Simulation summary

- La6Ge2SiSe3 [C2/m]: r²SCAN+rVV10 46 component of the elastic stiffness tensor in Voigt notation -10.0 GPa
- Sr2ZrIrO6 [Fm-3m]: DFT-r2SCAN 11 component of the elastic stiffness tensor in Voigt notation 363 GPa, 12 component of the elastic stiffness tensor in Voigt notation 96.7 GPa, 44 component of the elastic stiffness tensor in Voigt notation 61.5 GPa
- C7H6CuN5 [P21]: r²SCAN+rVV10 46 component of the elastic stiffness tensor in Voigt notation -1.0 GPa
- CoHf3N [Cmcm]: DFT-r2SCAN 11 component of the elastic stiffness tensor in Voigt notation 343 GPa, 12 component of the elastic stiffness tensor in Voigt notation 113 GPa, 13 component of the elastic stiffness tensor in Voigt notation 98.6 GPa, 22 component of the elastic stiffness tensor in Voigt notation 295 GPa, 23 component of the elastic stiffness tensor in Voigt notation 115 GPa, 33 component of the elastic stiffness tensor in Voigt notation 330 GPa
- ZnPtYb [Pnma]: DFT-r2SCAN 11 component of the elastic stiffness tensor in Voigt notation 140 GPa, 12 component of the elastic stiffness tensor in Voigt notation 77.2 GPa, 13 component of the elastic stiffness tensor in Voigt notation 64.9 GPa, 22 component of the elastic stiffness tensor in Voigt notation 135 GPa, 23 component of the elastic stiffness tensor in Voigt notation 105 GPa, 33 component of the elastic stiffness tensor in Voigt notation 144 GPa
- ScRuRhAl [Pmmm]: DFT-r2SCAN 44 component of the elastic stiffness tensor in Voigt notation 111 GPa, 55 component of the elastic stiffness tensor in Voigt notation 75.9 GPa, 66 component of the elastic stiffness tensor in Voigt notation 90.6 GPa
- ZnPdSr2N [P21/m]: DFT-r2SCAN 46 component of the elastic stiffness tensor in Voigt notation 4.0 GPa
- AlMgLa2 [Fm-3m]: DFT-r2SCAN 11 component of the elastic stiffness tensor in Voigt notation 58.7 GPa, 12 component of the elastic stiffness tensor in Voigt notation 33.4 GPa, 44 component of the elastic stiffness tensor in Voigt notation 42.1 GPa
- La3Cu2 [I4/mmm]: DFT-r2SCAN 11 component of the elastic stiffness tensor in Voigt notation 70.4 GPa, 12 component of the elastic stiffness tensor in Voigt notation 31.0 GPa, 13 component of the elastic stiffness tensor in Voigt notation 27.3 GPa, 33 component of the elastic stiffness tensor in Voigt notation 59.6 GPa, 44 component of the elastic stiffness tensor in Voigt notation 23.1 GPa, 66 component of the elastic stiffness tensor in Voigt notation 17.9 GPa
- ScBi3S6 [R-3]: r²SCAN+rVV10 15 component of the elastic stiffness tensor in Voigt notation 1.4 GPa
- Ba5Ga5Pb [P-6m2]: DFT-r2SCAN 11 component of the elastic stiffness tensor in Voigt notation 55.1 GPa, 12 component of the elastic stiffness tensor in Voigt notation 10.1 GPa, 13 component of the elastic stiffness tensor in Voigt notation 24.9 GPa, 33 component of the elastic stiffness tensor in Voigt notation 57.3 GPa, 44 component of the elastic stiffness tensor in Voigt notation 20.7 GPa
- C5H11IN2OS [P-1]: r²SCAN+rVV10 11 component of the elastic stiffness tensor in Voigt notation 22.2 GPa, 12 component of the elastic stiffness tensor in Voigt notation 10.4 GPa, 13 component of the elastic stiffness tensor in Voigt notation 12.6 GPa, 22 component of the elastic stiffness tensor in Voigt notation 17.6 GPa, 23 component of the elastic stiffness tensor in Voigt notation 10.1 GPa, 33 component of the elastic stiffness tensor in Voigt notation 13.7 GPa